DFT results

- α-cristobalite SiO2(101) with 4.9 single silanols per nm², surface O atom (bonded to Si, and to Cr of the adsorbate; 0.1 Å above the adsorbate-free surface's top heavy atom) beside the adsorbed product of the step O-CrO2Cl* + H2O → O-CrO2(OH)* + HCl (earlier: CrO2Cl2 binds at O-H and loses Cl as HCl), coverage 0.61 per nm²: r2SCAN on r2SCAN+rVV10 geometries (remark: the product may have lower forms) O Bader charge (ground state) -1.29 e, Bader charge of O with the core hole (hole charge included) -0.78 e
- ($\bar{1}$11)-oriented monoclinic HfO$_{2}$ after surface hydroxylation (2.3 × 10¹⁴ terminal and 2.3 × 10¹⁴ bridging OH groups/cm²), surface O atom (bonded to Hf, and to Zn of the adsorbate; 0.1 Å above the adsorbate-free surface's top heavy atom) beside the adsorbed product of the step O-H* + O-ZnEt* → (O)2Zn* + C2H6 (earlier: ZnEt2 binds at O-H and loses Et as C2H6), surface concentration Γ = 0.76 nm⁻²: r2SCAN on r2SCAN+rVV10 geometries (remark: the product may have lower forms) O Bader charge (ground state) -1.16 e, Bader charge of O with the core hole (hole charge included) -0.70 e
- O-terminated TiN(111) (1 ML of O on the sites of the next N layer, with H on one third of the O atoms), surface O atom (bonded to 3 Ti, and to Si of the adsorbate; 0.1 Å above the adsorbate-free surface's top heavy atom) beside the adsorbed product of the step O-H* + SiH3(NiPr2) → O-SiH3* + HNiPr2, surface concentration Γ = 1.08 nm⁻²: r2SCAN on r2SCAN+rVV10 geometries (remark: an idealized termination; the product may have lower forms) O Bader charge (ground state) -1.52 e, Bader charge of O with the core hole (hole charge included) -0.93 e
- alpha-tin monoxide (P4/nmm), H at an interstitial site adjacent to substitutional F on the O site, charge +2, atom: O with 1 H at 0.99 Å, 3 Sn at 2.26 to 2.39 Å and 1 F at 2.51 Å, 1.0 Å from the defect: DFT-r2SCAN net Bader charge on O in the ground state -1.31 e, Δq$_{Bader}$(O) relative to the pristine bulk 0.01 e
- zirconium silicate (ZrSiO$_{4}$) (I4$_{1}$/amd), H at an interstitial site adjacent to substitutional P on the Si site, charge state 0: DFT-r2SCAN mean QTAIM charge q(O) of 3 atoms 1.7 Å from the centre of the defect -1.43 e, atoms-in-molecules (AIM) charge of one oxygen atom 2.4 Å from the defect's center -1.43 e, atoms-in-molecules (AIM) charge of one oxygen atom 2.6 Å from the defect's center -1.47 e, atoms-in-molecules (AIM) charge of one silicon atom 2.7 Å from the defect's center 3.18 e, atoms-in-molecules (AIM) charge of one zirconium atom 2.8 Å from the defect's center 2.74 e, mean QTAIM charge q(O) of 2 atoms 2.8 Å from the centre of the defect -1.48 e
- amorphous Al2O3 with 7.2 OH per nm², surface O atom (bonded to H and Al, and to Zr of the adsorbate; 0.5 Å below the adsorbate-free surface's top heavy atom) beside reacted Zr(NEtMe)4 (turned into C12H33N4Zr (with H from the slab, on O)), coverage 0.45 per nm²: r2SCAN on r2SCAN+rVV10 geometries (remark: one small patch, and a learned potential made the glass; the surface is metastable, as it has a lower form; other products may be lower) O Bader charge (ground state) -1.43 e, Bader charge of O with the core hole (hole charge included) -0.90 e
- hydroxylated hexagonal La$_{2}$O$_{3}$(0001) with a surface OH concentration of 10.0 × 10¹⁴ cm⁻², surface O atom (bonded to H and 3 La; donating an H bond to F; 0.2 Å below the adsorbate-free surface's top heavy atom) beside reacted ClF3 (split into ClF2 (on La) and F (on La)), surface concentration Γ = 0.83 nm⁻²: r2SCAN on r2SCAN+rVV10 geometries (remark: one of several forms of this termination; the surface is metastable, as it has a lower form; other products may be lower) O Bader charge (ground state) -1.36 e
- bare Pt(111), O atom (bonded to 3 Pt of the surface) of the adsorbed product of the step OH* → O* + H* (earlier: OH is adsorbed alone), coverage 0.94 per nm²: r2SCAN on r2SCAN+rVV10 geometries (remark: the program warned about the relaxation's electronic state; the product may have lower forms) O Bader charge (ground state) -0.71 e, Bader charge of O with the core hole (hole charge included) -0.60 e, number of electrons gained by the adsorbate on core-hole formation from Bader analysis, which overestimates the charge transfer 0.89
- monoclinic ZrO2 (P21/c), La on Zr's site next to Nb on Zr's site, charge 0, atom: O with 1 Nb at 1.94 Å and 2 Zr at 2.15 to 2.21 Å, 1.9 Å from the defect: DFT-r2SCAN net Bader charge on O in the ground state -1.24 e, Δq$_{Bader}$(O) relative to the pristine bulk 0.06 e
- tetragonal strontium titanate (I4/mcm), substitutional Au on the Ti site, charge state +1: DFT-r2SCAN mean QTAIM charge q(O) of 6 atoms 2.0 Å from the centre of the defect -1.14 e, mean QTAIM charge q(Sr) of 8 atoms 3.4 Å from the centre of the defect 1.63 e, atoms-in-molecules (AIM) charge of one titanium atom 4.0 Å from the defect's center 2.29 e, atoms-in-molecules (AIM) charge of one oxygen atom 4.3 Å from the defect's center -1.30 e, atoms-in-molecules (AIM) charge of one oxygen atom 4.4 Å from the defect's center -1.30 e
- (2×1)-reconstructed Ge(100) surface with each dimer atom capped by one H, O atom (in HO3Ru; bonded to H and Ru, and to Ge of the surface) of reacted RuO4 (split into GeHO3Ru (with GeH from the slab, on Ge) and O (on Ge)), surface concentration Γ = 0.78 nm⁻²: r2SCAN on r2SCAN+rVV10 geometries (remark: other products may be lower; less sure, as electrons probably drifted into a level that the hole pulls down) Bader charge of O with the core hole (hole charge included) -0.81 e, number of electrons gained by the adsorbate on core-hole formation from Bader analysis, which overestimates the charge transfer 0.59
- zinc oxide (ZnO), substitutional In on the Zn site adjacent to substitutional Ag on the Zn site, charge state 0: DFT-r2SCAN atoms-in-molecules (AIM) charge of one oxygen atom 1.4 Å from the defect's center -1.24 e, atoms-in-molecules (AIM) charge of one oxygen atom 2.3 Å from the defect's center -1.26 e, mean QTAIM charge q(O) of 2 atoms 2.7 Å from the centre of the defect -1.24 e, mean QTAIM charge q(O) of 2 atoms 3.3 Å from the centre of the defect -1.27 e, atoms-in-molecules (AIM) charge of one zinc atom 3.6 Å from the defect's center 1.27 e, atoms-in-molecules (AIM) charge of one oxygen atom 3.8 Å from the defect's center -1.24 e
- bixbyite indium oxide, substitutional Zn on the In site adjacent to substitutional Ti on the In site, charge 0, on the In site with 6 O at 2.18 Å and the In site with 6 O at 2.13 to 2.23 Å, atom: O with 1 Ti at 1.86 Å and 2 In at 2.15 to 2.26 Å, 1.9 Å from the defect: DFT-r2SCAN net Bader charge on O in the ground state -1.22 e, Δq$_{Bader}$(O) relative to the pristine bulk 0.07 e
- W(110) (clean surface), O atom (bonded to C) of intact adsorbed tricarbonyl(1,3-cyclohexadiene)ruthenium, surface concentration Γ = 0.88 nm⁻²: r2SCAN on r2SCAN+rVV10 geometries (remark: partly dissociated, with a bond stretched by over 18%) O Bader charge (ground state) -1.15 e
- Cu(111) (clean surface), O atom (bonded to C and Ge, and to Cu of the surface; O-C 1.42 Å, O-Ge 2.03 Å, O-surface Cu 1.99 Å; one of 2 alike) of intact adsorbed Ge(OMe)4, surface concentration Γ = 1.14 nm⁻²: r2SCAN on r2SCAN+rVV10 geometries (remark: at best metastable, as a reacted form is lower) O Bader charge (ground state) -1.17 e, Bader charge of O with the core hole (hole charge included) -0.74 e, number of electrons gained by the adsorbate on core-hole formation from Bader analysis, which overestimates the charge transfer 0.60
- Co(0001) (clean surface), O atom (bonded to H and O, and to Co of the surface) of intact adsorbed H2O2, surface concentration Γ = 1.19 nm⁻²: r2SCAN on r2SCAN+rVV10 geometries (remark: at best metastable, as a reacted form is lower) O Bader charge (ground state) -0.69 e, Bader charge of O with the core hole (hole charge included) -0.82 e, ground-state local spin moment of O 0.02 μB, O local magnetic moment (spin part, with core hole) -0.14 μB, number of electrons gained by the adsorbate on core-hole formation from Bader analysis, which overestimates the charge transfer 0.87